* the reaction Ti(CH3CH(CH3)O)4(NH2)* → Ti(CH3CH(CH3)O)4* + NH2* on N/Ti-terminated TiN(100): rev-vdW-DF2 titanium-nitrogen distance in the activated complex (bond being broken) 3.12 Å, magnitude of the imaginary vibrational wavenumber at the saddle point, slab kept rigid 131 1/cm, net Bader charge on the adsorbate in the activated complex -1.12 e, ΔE$_{ZPE}$‡ for the forward reaction -0.02 eV